{"compound": "Ga1 Rb1 S2", "space_group": "C2/c", "method": "r2SCAN+rVV10", "vibrational free energy (50 K) [meV/atom]": 33, "vibrational free energy (100 K) [meV/atom]": 29, "vibrational free energy (200 K) [meV/atom]": 8, "vibrational free energy (298 K) [meV/atom]": -23, "vibrational free energy (600 K) [meV/atom]": -160, "vibrational free energy (1000 K) [meV/atom]": -401}